Computed values

Task: estimate the r²SCAN+D3(BJ)-ATM result for ordered K₁.₅Na₀.₅Mo₀.₅W₀.₅O₄ in P3m1, trigonal (uniaxially strained by +1% along [112̄0], zero transverse strain).
Answer: strain-induced change in total energy 0.279 meV atom⁻¹ and uniaxial stress (+ tensile, − compressive) 0.533 GPa